Q: What does CHGNet 0.3.0 (machine-learned potential) give for Li2NiPbO4 in P2/m?
A: The min. optical phonon freq. at Γ (imag. as negative) is -87.49 cm^-1.

Task: estimate the r²SCAN+D3(BJ) result for C10H6O6 in C2/c (P = 0.5 GPa).
Answer: min. optical phonon freq. at Γ (imag. as negative) 57.48 cm^-1

Task: estimate the GGA-PBEsol result for Cd5HgS5Te in P3m1.
Answer: min. optical phonon freq. at Γ (imag. as negative) 20.57 cm^-1

Q: What does PET-OMAD-S (machine-learned potential) give for TiTa4W5 in P4/mmm?
A: The min. optical phonon freq. at Γ (imag. as negative) is 35.74 cm^-1.